Calculated properties

[ωB97M-V/C-PCM//B3LYP-D4] aqueous-phase Al–N bond scission by HF + H3O⁺ in the AlN model cluster AlCl2(H2O)-NHAl(OH)2(H2O), 3 further explicit waters, etchant at 1 mol/L, its parts already together, a path on which the metal first binds the new group (remark: this method missed its lab check; the change with temperature is unreliable; the metal has fewer neighbors than in many solids, so may react far more easily than its film; the metal may hold too few waters; ωB97M-V's barriers on metals are below measured ones; forms with a further bridge, which can be much lower, were left out): log10 of the Eyring rate per bond in s⁻¹ (80 °C, 1 mol/L of preassociated etchant) = 4.4
[LDA on r²SCAN+rVV10 geometries] shorted FeCAP made of (001)-oriented Pca21 HfO2 and (0001)-oriented, boron-terminated ZrB2 electrodes, 8 cation planes thick, AlB2-type ZrB2 strained to fit the film, abrupt single-domain model, polarization counted from cubic fluorite (remark: not checked against measurements): out-of-plane electric field in the film (negative if it opposes the polarization) = 6.1 MV/cm
[DFT (PBEsol)] Mo (Im-3m), adsorbed atomic Br on the (110) surface, unreconstructed, with the step along [1-11], on the vicinal (5 4 -1) surface with terraces 11.5 Å wide, one Br per 8.1 Å of step, with Br at the step, bonded to 2 Mo of the terrace and 1 Mo of the step's foot (remark: not checked against measurements; on a coarse k-mesh; may be a saddle): energy above its best site at the step = 0.51 eV
[r²SCAN+rVV10] P-doped silica glass (PSG, atomic P/Si = 1/8, Si32P4O74 supercell), reaction P=O + HCl → P(Cl)-OH of one molecule with one P=O bond, at one 1.45 Å bond picked as typical, with the attacked P bonded to O at 1.45, O at 1.57, O at 1.57 and O at 1.58 Å, and the double bond's O to 1 P (remark: the glass is a bond-switching model): calculated gap of the cell at Γ (before the molecule comes) = 5.94 eV, calculated gap of the cell at Γ (with the molecule beside it, before it reacts) = 5.43 eV, calculated gap of the cell at Γ (at the transition state) = 4.75 eV, calculated gap of the cell at Γ (in the product) = 5.09 eV